Calculated properties

[r2SCAN+rVV10] Ac3SnSe2 (space group C2/c): modulus of rigidity = 32 GPa, elastic modulus (E) = 80 GPa